DFT results

## HfCp2Me2 adsorbed on bare TiN(100), coverage 0.86 per nm², intact
r2SCAN+rVV10 results
remark: the program warned about an electronic state
shortest bond from adsorbate H to surface Ti: 2.41 Å
largest change in Hf-C bond length on adsorption: 0.014 Å